Q: What does PBE give for Mg4Ge2SnSiN8 in P1, no. 1?
A: The volume is 12.3 Å³/atom.

Q: What does MACE-MPA-0+D3(BJ) (machine-learned potential) give for MgHg2Zn3O6 in C2?
A: The volume is 13.8 Å³/atom.

Q: What does rSCAN give for SnGeSi2O8 in P1?
A: The volume is 16.7 Å³/atom.

Task: estimate the rev-vdW-DF2 result for Cr2F3Cl3 in R3, no. 146.
Answer: volume 17.4 Å³/atom

Task: estimate the PBEsol result for tetragonal BaNi2As2 in I4/mmm, no. 139.
Answer: volume 19.3 Å³/atom

Task: estimate the PBE+D3(BJ) result for AuBiAsBr in R3m, no. 160.
Answer: volume 27.0 Å³/atom

Task: estimate the EAM (force field) result for W2Mo in Cmmm, no. 65.
Answer: volume 15.9 Å³/atom

Task: estimate the r2SCAN result for ZnSnAsP in Cc, no. 9.
Answer: volume 23.9 Å³/atom